Calculated properties

ordered InP0.75As0.25 (Cm) / DFT-PBEsol / mean electron mass: 0.03 electron masses